Computed values

We ran r2SCAN+rVV10 on the point defect V_{Zr}⁰ in monoclinic HfZr2TiO8 (C2/m) (36-atom cell) and found that its total spin moment per cell is 4 μB and its maximum local spin moment is 1.064 μB.

When the point defect Te_{Cl} in tetragonal Cs2MgMnCl6 (I4/mmm) (1 in 18) is calculated with DFT-PBEsol, the total spin moment per cell is 14 μB and the maximum local spin moment is 4.406 μB.

When a neutral U vacancy in UOTe (P4/nmm) (24-atom cell) is calculated with DFT-PBEsol, the total spin moment per cell is 10.25 μB and the maximum local spin moment is 1.315 μB.

When the point defect Li_{Sn} in 1T-stannic sulfide (1 in 9) is calculated with rVV10, the total spin moment per cell is 0.925 μB and the maximum local spin moment is 0.113 μB.